Calculated properties

crystal, space group, case, expt., theory, remark, result
pyrite-type RuS2, -, r²SCAN-relaxed geometry, band gap = 1.3 eV, G0W0@PBE, -, calculated band gap 1.1 eV
Ti3Sn7O20, Cmmm, "Nb on Ti's site, site 4l at 0 0.5 0.3, in the growth that favours it most", -, r2SCAN with HSE06 band edges, further charges may be stable, formation energy with Fermi level at valence band top (charge +1) -2.73 eV; formation energy with Fermi level at valence band top (charge 0) 0.30 eV
gamma-Y2Si2O7, P21/c, "interstitial O, in the growth that favours it most", -, r2SCAN with HSE06 band edges, -, formation energy with Fermi level at valence band top (charge +2) 0.34 eV
Pt2NiAl, "I4/mmm, tetragonal", -, -, DFT (r2SCAN), -, field gradient Vzz (Pt) 15.2 ×10²¹ V/m²; field gradient's asymmetry (Pt) 0.06
orthorhombic AgGaS2, -, Ga interstitial, -, hybrid DFT (HSE06), -, transition level above valence band (+3/+1) 0.81 eV; transition level below conduction band (+3/+1) 1.58 eV
BexMn1−xSe (x = 0.5), "F-43m, cubic", randomly substituted solid solution, -, hybrid DFT (HSE06), -, calculated band gap 3.0 eV
PdCrO4, "I41md, tetragonal", -, -, DFT (r2SCAN), elastically unstable, elastic constant (C66) -24.0 GPa
La6IrPd3, "P21/c, monoclinic", 193Ir Mössbauer parameters, -, DFT (r2SCAN), -, quadrupole splitting (Ir) 2.23 mm/s; field gradient Vzz (Ir) 14.3 ×10²¹ V/m²; field gradient's asymmetry (Ir) 0.27
LaNbO3(TeO3), "P-1, triclinic", holes, -, HSE06 with spin–orbit coupling, -, highest power factor over relaxation time (300 K) 7.3 ×10¹⁰ W/(m K² s); highest power factor over relaxation time (600 K) 6.0 ×10¹⁰ W/(m K² s); highest power factor over relaxation time (900 K) 5.6 ×10¹⁰ W/(m K² s)
ZrTiPdAu, "P4mm, tetragonal", -, -, DFT (r2SCAN), -, field gradient Vzz (Au) -21.3 ×10²¹ V/m²; field gradient's asymmetry (Au) 0.00; quadrupole coupling size (Au) 281 MHz; highest NQR line (Au) 141 MHz
cubic GaSb, -, -, -, revTPSS, -, volume 29 Å³ per atom
ordered LiTa0.125Nb0.875O3, "R3, rhombohedral", "Ti substitutional on Nb, 9b position, fractional coordinates 0.17, 0.83, 0.11, optimal growth conditions for forming the defect", -, r2SCAN with HSE06 band edges, further charges may be stable, formation energy with Fermi level in mid gap 0.56 eV